First-principles data

r2SCAN gives an O atom (bonded to 1 In and 2 Ga; 2.95 Å from the defect) at an O vacancy (charge +2; the missing O was bonded to 2 In and 1 Ga; nearest metals Ga at 2.3 Å, In at 2.5 Å, Zn at 2.6 Å, In at 2.9 Å and Zn at 3.2 Å) in amorphous InGaZnO4 cooled from the melt at 3 K/ps (remark: not checked against measurements; a learned potential made the glass; includes a lasting rearrangement of the glass; without the cell's charged background, about 0.2 eV higher per unit of positive charge; with the core hole its sign may differ) an initial-state O 1s binding energy relative to the average for oxygen in the defect-free film of 0.56 eV and an initial-state ΔBE(O 1s) vs. the same atom without the defect of 0.28 eV.

r2SCAN predicts that an O atom (neighbours Zn at 1.93 Å (which has 4 O), Zn at 1.96 Å (4 O), In at 2.17 Å (6 O), In at 2.35 Å (6 O)) in amorphous ternary oxide containing indium and zinc in a mole ratio of 1 to 2 (defect-free quenched configuration #3) (remark: not checked against measurements; a learned potential made the glass) has an initial-state O 1s binding energy relative to the average for oxygen in the defect-free film of -0.16 eV.

r2SCAN gives an O atom (bonded to 1 In and 2 Ga; to 1 In and 3 Ga without the defect; 3.17 Å from the defect) at an O vacancy holding one H (charge -1; as H on metal; the missing O was bonded to 1 In, 1 Ga and 1 Zn; nearest metals In at 1.8 Å, Zn at 2.1 Å, Ga at 2.3 Å, In at 3.2 Å and In at 3.3 Å) in amorphous oxide with a metal composition of In:Ga:Zn = 2:3:1 (remark: not checked against measurements; a learned potential made the glass; it may ionize in a larger cell; metals trap two of the electrons, and in HSE06 such forms are almost never as stable as charge +1; includes a lasting rearrangement of the glass; without the cell's charged background, about 0.2 eV higher per unit of positive charge; with the core hole its sign may differ) an initial-state O 1s binding energy relative to the average for oxygen in the defect-free film of 0.18 eV and an initial-state ΔBE(O 1s) vs. the same atom without the defect of -0.31 eV.

r2SCAN gives an O atom (bonded to 3 In and 1 Ga; to 2 In and 1 Ga without the defect; 2.68 Å from the defect) at interstitial H (charge -1; as H on metal; nearest metals Ga at 1.5 Å, In at 2.3 Å, Ga at 3.2 Å, In at 3.3 Å and Ga at 3.3 Å) in amorphous In-Ga oxide (In:Ga = 1:1) (remark: not checked against measurements; a learned potential made the glass; usually not the lowest form at this charge; without the cell's charged background, about 0.2 eV higher per unit of positive charge; with the core hole its sign may differ) an initial-state O 1s binding energy relative to the average for oxygen in the defect-free film of 0.11 eV and an initial-state ΔBE(O 1s) vs. the same atom without the defect of 0.38 eV.

r2SCAN gives an O atom (bonded to 4 In; 3.31 Å from the defect) at interstitial H (charge -1; as H on metal; nearest metals Zn at 1.8 Å, In at 2.0 Å, In at 3.3 Å, In at 3.3 Å and In at 3.4 Å) in amorphous ternary oxide containing indium and zinc in a mole ratio of 5 to 1 (remark: not checked against measurements; a learned potential made the glass; usually not the lowest form at this charge; without the cell's charged background, about 0.2 eV higher per unit of positive charge; with the core hole its sign may differ) an initial-state O 1s binding energy relative to the average for oxygen in the defect-free film of -0.23 eV and an initial-state ΔBE(O 1s) vs. the same atom without the defect of -0.22 eV.

r2SCAN predicts that an O atom (bonded to 1 In and 3 Zn; 2.61 Å from the defect) at an O vacancy holding two H (charge 0; as two H on metals; the missing O was bonded to 1 In and 2 Zn; nearest metals Zn at 1.9 Å, In at 2.1 Å, Zn at 2.1 Å, Zn at 2.8 Å and Zn at 3.0 Å) in amorphous oxide with a metal composition of In:Ga:Zn = 5:1:6 (remark: not checked against measurements; a learned potential made the glass; includes a lasting rearrangement of the glass; with the core hole its sign may differ) has an initial-state O 1s binding energy relative to the average for oxygen in the defect-free film of 0.12 eV and an initial-state ΔBE(O 1s) vs. the same atom without the defect of 0.00 eV.

r2SCAN gives an O atom (bonded to 1 In and 2 Zn; 2.76 Å from the defect) at interstitial H (charge +1; as a hydroxyl; nearest metals Zn at 2.3 Å, Zn at 2.5 Å, In at 2.8 Å, In at 2.8 Å and In at 3.0 Å) in amorphous ternary oxide containing indium and zinc in a mole ratio of 1 to 3 (remark: not checked against measurements; a learned potential made the glass; includes a lasting rearrangement of the glass; without the cell's charged background, about 0.2 eV higher per unit of positive charge; with the core hole its sign may differ) an initial-state O 1s binding energy relative to the average for oxygen in the defect-free film of -0.20 eV and an initial-state ΔBE(O 1s) vs. the same atom without the defect of -0.03 eV.

r2SCAN gives an O atom (bonded to 2 Ga and 1 Zn; 2.86 Å from the defect) at interstitial H (charge -1; as H on metal; nearest metals Ga at 1.5 Å, Ga at 2.6 Å, Ga at 2.8 Å, Ga at 3.1 Å and Zn at 3.1 Å) in amorphous Ga-Zn oxide (Ga:Zn = 2:1) (remark: not checked against measurements; a learned potential made the glass; usually not the lowest form at this charge; includes a lasting rearrangement of the glass; without the cell's charged background, about 0.2 eV higher per unit of positive charge; with the core hole its sign may differ) an initial-state O 1s binding energy relative to the average for oxygen in the defect-free film of -0.26 eV and an initial-state ΔBE(O 1s) vs. the same atom without the defect of 0.03 eV.

r2SCAN gives an O atom (bonded to 1 In and 2 Ga; 3.87 Å from the defect) at an O vacancy holding one H (charge +1; as H on metal; the missing O was bonded to 3 Ga; nearest metals Ga at 1.7 Å, Ga at 1.9 Å, Ga at 2.2 Å, In at 3.2 Å and Ga at 3.7 Å) in amorphous ternary oxide containing indium and gallium in a mole ratio of 1 to 2 (remark: not checked against measurements; a learned potential made the glass; includes a lasting rearrangement of the glass; without the cell's charged background, about 0.2 eV higher per unit of positive charge; with the core hole its sign may differ) an initial-state O 1s binding energy relative to the average for oxygen in the defect-free film of -0.08 eV and an initial-state ΔBE(O 1s) vs. the same atom without the defect of -0.03 eV.

r2SCAN gives an O atom (bonded to 3 Ga; 3.07 Å from the defect) at interstitial H (charge -1; as H on metal; nearest metals Ga at 1.5 Å, Ga at 2.6 Å, Ga at 3.4 Å, Ga at 3.4 Å and Ga at 3.5 Å) in amorphous Ga2O3 (remark: not checked against measurements; a learned potential made the glass; usually not the lowest form at this charge; without the cell's charged background, about 0.2 eV higher per unit of positive charge; with the core hole its sign may differ) an initial-state O 1s binding energy relative to the average for oxygen in the defect-free film of 0.32 eV and an initial-state ΔBE(O 1s) vs. the same atom without the defect of 0.02 eV.

r2SCAN gives an O atom (bonded to 3 Ga; 3.27 Å from the defect) at an O vacancy holding one H (charge -1; as H on metal; the missing O was bonded to 2 Ga and 1 Zn; nearest metals Ga at 1.4 Å, Ga at 1.8 Å, Zn at 2.8 Å, Ga at 3.2 Å and Ga at 3.3 Å) in amorphous ternary oxide containing gallium and zinc in a mole ratio of 5 to 1 (remark: not checked against measurements; a learned potential made the glass; metals trap two of the electrons; without the cell's charged background, about 0.2 eV higher per unit of positive charge; with the core hole its sign may differ) an initial-state O 1s binding energy relative to the average for oxygen in the defect-free film of 0.14 eV and an initial-state ΔBE(O 1s) vs. the same atom without the defect of -0.06 eV.

r2SCAN gives an O atom (bonded to 1 In and 2 Ga; to 1 In, 1 Ga and 1 Zn without the defect; 1.41 Å from the defect) at interstitial H (charge -1; as a hydroxyl; nearest metals Ga at 2.3 Å, Ga at 2.5 Å, Ga at 2.5 Å, Ga at 2.9 Å and In at 3.3 Å) in amorphous oxide with a metal composition of In:Ga:Zn = 1:4:1 (remark: not checked against measurements; a learned potential made the glass; metals trap two of the electrons, and in HSE06 such forms are almost never as stable as charge +1; includes a lasting rearrangement of the glass; without the cell's charged background, about 0.2 eV higher per unit of positive charge; with the core hole its sign may differ) an initial-state O 1s binding energy relative to the average for oxygen in the defect-free film of -0.49 eV and an initial-state ΔBE(O 1s) vs. the same atom without the defect of -0.06 eV.

r2SCAN predicts that an O atom (bonded to 3 Zn; 3.89 Å from the defect) at interstitial H (charge -1; as H on metal; nearest metals Zn at 1.6 Å, Zn at 1.7 Å, Zn at 2.9 Å, Zn at 3.1 Å and Ga at 3.2 Å) in amorphous ternary oxide containing gallium and zinc in a mole ratio of 1 to 2 (remark: not checked against measurements; a learned potential made the glass; usually not the lowest form at this charge; without the cell's charged background, about 0.2 eV higher per unit of positive charge; with the core hole its sign may differ) has an initial-state O 1s binding energy relative to the average for oxygen in the defect-free film of -0.80 eV and an initial-state ΔBE(O 1s) vs. the same atom without the defect of -0.30 eV.

r2SCAN gives an O atom (bonded to 1 Ga and 3 Zn; 2.77 Å from the defect) at an O vacancy holding two H (charge +2; as one H on metal and a hydroxyl; the missing O was bonded to 2 Ga and 1 Zn; nearest metals Ga at 1.7 Å, Zn at 2.0 Å, Ga at 2.9 Å, Zn at 3.0 Å and Ga at 3.3 Å) in amorphous ternary oxide containing gallium and zinc in a mole ratio of 1 to 5 (remark: not checked against measurements; a learned potential made the glass; without the cell's charged background, about 0.2 eV higher per unit of positive charge; with the core hole its sign may differ) an initial-state O 1s binding energy relative to the average for oxygen in the defect-free film of 0.71 eV and an initial-state ΔBE(O 1s) vs. the same atom without the defect of 0.29 eV.

r2SCAN predicts that an O atom (bonded to 3 In and 1 Zn; 2.93 Å from the defect) at an O vacancy (charge +2; the missing O was bonded to 3 In; nearest metals In at 2.3 Å, In at 2.4 Å, In at 2.5 Å, Zn at 3.2 Å and In at 3.4 Å) in amorphous oxide with a metal composition of In:Ga:Zn = 2:1:2 (remark: not checked against measurements; a learned potential made the glass; includes a lasting rearrangement of the glass; without the cell's charged background, about 0.2 eV higher per unit of positive charge; with the core hole its sign may differ) has an initial-state O 1s binding energy relative to the average for oxygen in the defect-free film of 0.84 eV and an initial-state ΔBE(O 1s) vs. the same atom without the defect of 0.41 eV.

r2SCAN predicts that an O atom (bonded to 2 In and 1 Ga; 3.22 Å from the defect) at an O vacancy holding two H (charge +2; as one H on metal and a hydroxyl; the missing O was bonded to 2 In, 1 Ga and 1 Zn; nearest metals Zn at 1.8 Å, Ga at 1.9 Å, In at 2.8 Å, In at 2.8 Å and In at 3.2 Å) in amorphous oxide with a metal composition of In:Ga:Zn = 3:2:1 (remark: not checked against measurements; a learned potential made the glass; without the cell's charged background, about 0.2 eV higher per unit of positive charge; with the core hole its sign may differ) has an initial-state O 1s binding energy relative to the average for oxygen in the defect-free film of -0.09 eV and an initial-state ΔBE(O 1s) vs. the same atom without the defect of 0.29 eV.

r2SCAN gives an O atom (bonded to 2 In and 2 Ga; 2.92 Å from the defect) at interstitial H (charge +1; as a hydroxyl; nearest metals Ga at 2.4 Å, Ga at 2.4 Å, Ga at 2.4 Å, In at 2.8 Å and In at 2.9 Å) in amorphous In-Ga oxide (In:Ga = 2:1) (remark: not checked against measurements; a learned potential made the glass; without the cell's charged background, about 0.2 eV higher per unit of positive charge; with the core hole its sign may differ) an initial-state O 1s binding energy relative to the average for oxygen in the defect-free film of 0.52 eV and an initial-state ΔBE(O 1s) vs. the same atom without the defect of 0.30 eV.

r2SCAN gives an O atom (bonded to 2 Ga and 1 Zn; 3.21 Å from the defect) at an O vacancy holding one H (charge +1; as H on metal; the missing O was bonded to 1 Ga and 2 Zn; nearest metals Zn at 1.6 Å, Zn at 1.9 Å, Ga at 2.8 Å, Ga at 3.2 Å and Ga at 3.4 Å) in amorphous ternary oxide containing gallium and zinc in a mole ratio of 1 to 1 (remark: not checked against measurements; a learned potential made the glass; includes a lasting rearrangement of the glass; without the cell's charged background, about 0.2 eV higher per unit of positive charge; with the core hole its sign may differ) an initial-state O 1s binding energy relative to the average for oxygen in the defect-free film of -0.01 eV and an initial-state ΔBE(O 1s) vs. the same atom without the defect of -0.14 eV.

r2SCAN predicts that an O atom (bonded to 2 In and 2 Zn; 2.97 Å from the defect) at an O vacancy holding two H (charge +2; as one H on metal and a hydroxyl; the missing O was bonded to 1 In, 1 Ga and 2 Zn; nearest metals Ga at 1.9 Å, Zn at 2.0 Å, In at 2.6 Å, Ga at 3.3 Å and Zn at 3.5 Å) in amorphous oxide with a metal composition of In:Ga:Zn = 1:1:4 (remark: not checked against measurements; a learned potential made the glass; the structure isn't a minimum in HSE06; without the cell's charged background, about 0.2 eV higher per unit of positive charge; with the core hole its sign may differ) has an initial-state O 1s binding energy relative to the average for oxygen in the defect-free film of 0.62 eV and an initial-state ΔBE(O 1s) vs. the same atom without the defect of 0.10 eV.

r2SCAN gives an O atom (bonded to 2 In and 2 Ga; 2.72 Å from the defect) at an O vacancy (charge 0; the missing O was bonded to 1 In and 2 Ga; nearest metals Ga at 1.6 Å, In at 1.9 Å, Ga at 2.4 Å, Zn at 2.8 Å and In at 3.6 Å) in amorphous In-Ga-Zn oxide (In:Ga:Zn = 1:2:1) (remark: not checked against measurements; a learned potential made the glass; with the core hole its sign may differ) an initial-state O 1s binding energy relative to the average for oxygen in the defect-free film of 0.18 eV and an initial-state ΔBE(O 1s) vs. the same atom without the defect of -0.11 eV.

r2SCAN gives an O atom (bonded to 1 In and 3 Zn; 3.98 Å from the defect) at interstitial H (charge -1; as H on metal; nearest metals In at 1.8 Å, Zn at 1.8 Å, Zn at 2.8 Å, Zn at 2.9 Å and Zn at 3.0 Å) in amorphous ternary oxide containing indium and zinc in a mole ratio of 1 to 5 (remark: not checked against measurements; a learned potential made the glass; usually not the lowest form at this charge; without the cell's charged background, about 0.2 eV higher per unit of positive charge; with the core hole its sign may differ) an initial-state O 1s binding energy relative to the average for oxygen in the defect-free film of -0.07 eV and an initial-state ΔBE(O 1s) vs. the same atom without the defect of -0.16 eV.

r2SCAN predicts that an O atom (neighbours Zn at 1.95 Å (which has 5 O), In at 2.17 Å (5 O), In at 2.20 Å (5 O), In at 2.29 Å (7 O); 2.58 Å from the defect) at interstitial H (charge -1; as H on metal; nearest metals Zn at 1.7 Å, In at 1.9 Å, In at 3.1 Å, Zn at 3.2 Å and In at 3.2 Å) in amorphous oxide with a metal composition of In:Ga:Zn = 4:1:1 (remark: not checked against measurements; a learned potential made the glass; usually not the lowest form at this charge; without the cell's charged background, about 0.2 eV higher per unit of positive charge; with the core hole its sign may differ) has an initial-state O 1s binding energy relative to the average for oxygen in the defect-free film of -0.51 eV and an initial-state ΔBE(O 1s) vs. the same atom without the defect of 0.31 eV.

r2SCAN gives an O atom (bonded to 3 In and 1 Zn; 3.95 Å from the defect) at an O vacancy holding one H (charge +1; as H on metal; the missing O was bonded to 3 In and 1 Zn; nearest metals Zn at 2.0 Å, In at 2.1 Å, In at 2.2 Å, In at 2.8 Å and In at 3.5 Å) in amorphous In-Zn oxide (In:Zn = 2:1) (remark: not checked against measurements; a learned potential made the glass; without the cell's charged background, about 0.2 eV higher per unit of positive charge; with the core hole its sign may differ) an initial-state O 1s binding energy relative to the average for oxygen in the defect-free film of 0.04 eV and an initial-state ΔBE(O 1s) vs. the same atom without the defect of 0.07 eV.

r2SCAN predicts that an O atom (bonded to 1 In and 2 Ga; 2.93 Å from the defect) at an O vacancy holding one H (charge +1; as H on metal; the missing O was bonded to 1 In and 2 Ga; nearest metals Ga at 1.9 Å, Ga at 2.1 Å, In at 2.2 Å, Ga at 3.6 Å and Ga at 3.6 Å) in amorphous ternary oxide containing indium and gallium in a mole ratio of 1 to 5 (remark: not checked against measurements; a learned potential made the glass; without the cell's charged background, about 0.2 eV higher per unit of positive charge; with the core hole its sign may differ) has an initial-state O 1s binding energy relative to the average for oxygen in the defect-free film of -0.07 eV and an initial-state ΔBE(O 1s) vs. the same atom without the defect of 0.28 eV.

r2SCAN predicts that an O atom (bonded to 3 In and 1 Ga; 3.44 Å from the defect) at an O vacancy with one H 2.6 Å away (charge -1; as H on metal; the missing O was bonded to 1 In, 1 Ga and 2 Zn; the metals nearest to the vacant site are Ga at 1.6 Å, In at 1.7 Å, Zn at 2.2 Å, Zn at 2.3 Å and Zn at 3.6 Å) in amorphous In-Ga-Zn oxide (In:Ga:Zn = 2:1:1) (remark: not checked against measurements; a learned potential made the glass; metals trap two of the electrons, and in HSE06 such forms are almost never as stable as charge +1; without the cell's charged background, about 0.2 eV higher per unit of positive charge; with the core hole its sign may differ) has an initial-state O 1s binding energy relative to the average for oxygen in the defect-free film of 0.05 eV and an initial-state ΔBE(O 1s) vs. the same atom without the defect of -0.18 eV.

r2SCAN predicts that an O atom (bonded to 4 In; 3.07 Å from the defect) at an O vacancy (charge 0; the missing O was bonded to 3 In and 1 Ga; nearest metals In at 1.5 Å, In at 2.4 Å, Ga at 2.5 Å, In at 2.6 Å and In at 2.8 Å) in amorphous ternary oxide containing indium and gallium in a mole ratio of 3 to 1 (remark: not checked against measurements; a learned potential made the glass; it may ionize in a larger cell; includes a lasting rearrangement of the glass; with the core hole its sign may differ) has an initial-state O 1s binding energy relative to the average for oxygen in the defect-free film of 0.02 eV and an initial-state ΔBE(O 1s) vs. the same atom without the defect of -0.04 eV.

r2SCAN predicts that an O atom (bonded to 1 In and 3 Zn; 3.81 Å from the defect) at an O vacancy holding one H (charge +1; as H on metal; the missing O was bonded to 2 In and 2 Zn; nearest metals Zn at 1.8 Å, In at 2.0 Å, In at 2.5 Å, Zn at 2.7 Å and In at 3.5 Å) in amorphous oxide with a metal composition of In:Ga:Zn = 2:1:3 (remark: not checked against measurements; a learned potential made the glass; without the cell's charged background, about 0.2 eV higher per unit of positive charge; with the core hole its sign may differ) has an initial-state O 1s binding energy relative to the average for oxygen in the defect-free film of 0.63 eV and an initial-state ΔBE(O 1s) vs. the same atom without the defect of 0.22 eV.